Ti3MnPd4 (space group P4/mmm, No. 123), -2.4% biaxial strain in the (001) plane | r2SCAN+rVV10 | density of electronic states g(E) within roughly 0.2 eV on either side of the Fermi level 0.547 states/eV per atom